Calculated properties

Crystal & Case & Functional & Remark & Activation energy for defect diffusion (charge +2, 100–400 °C) [eV] & Arrhenius pre-exponential of the diffusivity as log10(D$_{0}$ in cm²/s), q = +2, T = 100–400 °C \\
\hline
oxygen vacancy (V_O) in low-density amorphous InGaZnO$_{4}$ (ρ = 5.24 g/cm³) & structure 3, 168 atoms per cell & r2SCAN + transition-state theory & a learned potential made the glass; not checked against measurements; corrected for the glass's own relaxation & 1.64 & 0.9 \\